First-principles data

| Crystal | Case | Theory | Remark | ¹⁷O A_iso [MHz] | Anisotropic part b of the ¹⁷O hyperfine interaction (A∥ = a_iso + 2b) [MHz] |
|---|---|---|---|---|---|
| theta-Al2O3 | complex formed by fluorine at the oxygen position and fluorine at the oxygen position (F_O–F_O), charge +1, spin 1/2, on the O site with 3 Al at a mean 1.83 Å and the O site with 3 Al at a mean 1.79 Å, about C1 symmetry, nucleus: O with 3 Al at 1.76 to 1.88 Å, 3.07 Å from the atom with the most spin | r2SCAN on HSE06 geometries | this charge is never the stable one; in a test radical the isotropic part was over 25% off the all-electron value | -35.3 | -4.71 |